Computed values

[AM05] Mg7Zn (P3m1): density of states within about 0.4 eV of the Fermi energy = 0.361 states/eV per atom